DFT results

[r²SCAN] O₂Si [P1], hydrogen replacing oxygen (site 3 of 8), 1 out of 32: total spin magnetic moment of the cell = 1 Bohr magnetons, max. atomic spin moment ms = 0.298 Bohr magnetons
[LDA] Ag5Al6 [C2/m], Cd substituting for Al (next to 2 Ag and 10 Al), 1 in 18: density of states N(E) averaged over approximately EF ± 0.4 eV = 0.312 states/eV per atom
[r2SCAN+D3(BJ)-ATM] ZnTa2O6 [Imm2]: calculated largest energy gap near the Fermi level = 3.421 eV, calculated E_LUMO − E_HOMO = 3.421 eV; vs measured: ZnTa2O6 (Pbcn): band gap = 4.36 eV
[HSE06+D3(BJ)] ordered Zr₀.₂₅Ti₀.₇₅Se₂ [R3̄m] (remark: doubtful: it includes the strain energy of another functional's geometry): formation enthalpy = -1.30 eV atom⁻¹
[r2SCAN+rVV10] BaMnAs2O8 [C2/m], (100) surface, 4.0 Å film (remark: not the ground state): magnetization M = 0.08 Bohr magnetons per atom
[optPBE-vdW] Ag₂GeTe₄Zn [I4̄2m], bismuth replacing tellurium, 1 out of 16 (remark: doubtful: it includes the strain energy of another functional's geometry): substitutional energy = 0.90 eV
[HSE03] Si₃Ti₅ [I4/mcm]: density of states N(E) averaged over approximately EF ± 0.4 eV = 0.843 states/eV per atom
[PBEsol] ordered Sr₀.₅Ca₀.₅NbO₃ [I4̄2m], bismuth replacing calcium, 1 out of 4: density of states N(E) averaged over approximately EF ± 0.4 eV = 0.334 states/eV per atom
[PET-OMAD-S (machine-learned potential)] ordered Ba₀.₇₅Sr₀.₂₅Mg [P4/mmm], neutral magnesium vacancy (8-fold site), 32-atom cell, chemical potentials of the pure elements: defect formation energy = 0.32 eV
[r2SCAN+rVV10] BSc₆Se₅ [C2/m], phosphorus replacing selenium (site 3 of 3), 1 out of 15: substitutional energy = 0.37 eV
[HISS] ordered Ga₀.₆₂₅Al₀.₃₇₅P₀.₁₂₅As₀.₈₇₅ [P1], bismuth replacing arsenic (site 6 of 7), 1 out of 14: calculated largest energy gap near the Fermi level = 1.993 eV, calculated E_LUMO − E_HOMO = 1.993 eV
[HSE06+D3(BJ)] HfPtSe₂Te₂ [Cm], sheet, layer count 2: calculated Eg (direct) = 0.914 eV